## LaYTa2O8 (C2)
DFT (LDA) results
harmonic average of the effective mass of holes over crystal directions: 2.003 mₑ

## 2H-copper(I) gallium oxide (P6_3/mmc)
DFT-PBEsol results
lattice parameter a: 2.974 Å
lattice parameter c: 11.43 Å
mass density: 6.270 g/cm3
average nearest-neighbor distance ⟨d_NN⟩: 1.882 Å
experiment: CuGaO2 (R-3m): density = 6.034 g/cm³ (X-ray)